First-principles data

At the r2SCAN meta-GGA level, Ti$_3$Mn$_2$In (P4/mmm, tetragonal) shows a volume of 15 Å³/atom.